DFT results

Within r²SCAN, CaSnO3 (calcium metastannate) (space group P4/mbm) (cell parameters taken from CaZrO3) is found to have a strong-absorption onset (α = 10 μm⁻¹) of 3.965 eV, a reflectivity at 589 nm of 11.83 %, a real part of the complex refractive index at 589 nm of 2.049, an extinction coefficient k at 589 nm of 0.000, a real part of the complex refractive index at 193 nm of 2.472 and an extinction coefficient k at 193 nm of 0.639. MgCdZnSe3 (space group P6_3mc) (pressurized to 1.5 GPa) was studied in evGW0@r2SCAN, where its strong-absorption onset (α = 10 μm⁻¹) equals 3.904 eV, its reflectivity at 589 nm equals 16.79 %, its real part of the complex refractive index at 589 nm equals 2.389, its extinction coefficient k at 589 nm equals 0.000, its real part of the complex refractive index at 193 nm equals 2.504 and its extinction coefficient k at 193 nm equals 1.474. AsSeBr (space group P3m1) was studied in r2SCAN+rVV10, where its strong-absorption onset (α = 10 μm⁻¹) equals 1.680 eV, its reflectivity at 589 nm equals 40.99 %, its real part of the complex refractive index at 589 nm equals 4.352, its extinction coefficient k at 589 nm equals 0.926, its real part of the complex refractive index at 193 nm equals 0.637 and its extinction coefficient k at 193 nm equals 1.811. Within DD-RSH-CAM, ZrS2O6 (space group P-3m1) is found to have a strong-absorption onset (α = 10 μm⁻¹) of 7.338 eV, a reflectivity at 589 nm of 7.183 %, a real part of the complex refractive index at 589 nm of 1.732, an extinction coefficient k at 589 nm of 0.000, a real part of the complex refractive index at 193 nm of 2.064 and an extinction coefficient k at 193 nm of 0.000. Within r²SCAN, MgGa2SnN4 (space group Fmm2) is found to have a strong-absorption onset (α = 10 μm⁻¹) of 3.208 eV, a reflectivity at 589 nm of 18.75 %, a real part of the complex refractive index at 589 nm of 2.487, an extinction coefficient k at 589 nm of 0.291, a real part of the complex refractive index at 193 nm of 2.570 and an extinction coefficient k at 193 nm of 1.088. Cs2MgCdAg2S4 (space group C222) was studied in mBJ, where its strong-absorption onset (α = 10 μm⁻¹) equals 4.122 eV, its reflectivity at 589 nm equals 12.38 %, its real part of the complex refractive index at 589 nm equals 2.085, its extinction coefficient k at 589 nm equals 0.000, its real part of the complex refractive index at 193 nm equals 1.972 and its extinction coefficient k at 193 nm equals 1.192. Hg3BeS2Se2 (space group Cmm2) was studied in PBEsol, where its strong-absorption onset (α = 10 μm⁻¹) equals 1.817 eV, its reflectivity at 589 nm equals 36.21 %, its real part of the complex refractive index at 589 nm equals 3.724, its real part of the complex refractive index at 193 nm equals 2.187 and its extinction coefficient k at 193 nm equals 1.669. Within HSE06, PbGe3Te4 (space group Pm) (remark: doubtful: the cells may differ in a second way, such as a distortion that only some of them made, so their differences needn't come from the stated change) is found to have a strong-absorption onset (α = 10 μm⁻¹) of 1.353 eV, a reflectivity at 589 nm of 53.93 %, a real part of the complex refractive index at 589 nm of 5.127, an extinction coefficient k at 589 nm of 2.641, a real part of the complex refractive index at 193 nm of 1.169 and an extinction coefficient k at 193 nm of 2.207.